Computed values

HSE06 gives CsRb3Sn4Bi4 (space group Cm) (remark: doubtful: it includes the strain energy of another functional's geometry) a ΔE_mix vs. P63mc CsSnBi and P63mc RbSnBi of 0.699 meV/atom.
vdW-DF predicts that Cs3RbSn4Bi4 (space group Cm) (remark: doubtful: it includes the strain energy of another functional's geometry) has a ΔE_mix vs. P63mc CsSnBi and P63mc RbSnBi of 1.033 meV/atom.
r2SCAN gives CsRbSn2Bi2 (space group Cm) a ΔE_mix vs. P63mc CsSnBi and P63mc RbSnBi of 1.952 meV/atom.